DFT results

According to DFT-PBEsol, FeRu3Pt8 (C2/m, No. 12) (remark: not the ground state) has a formation energy of -0.05 eV per atom.
In the lab, NbNi (phase not stated) shows a formation enthalpy of -45.2 kJ/mol. At the DFT-HSE06 level, NbNi (P4/mmm) (remark: doubtful: it includes the strain energy of another functional's geometry) shows a formation energy of -0.07 eV per atom.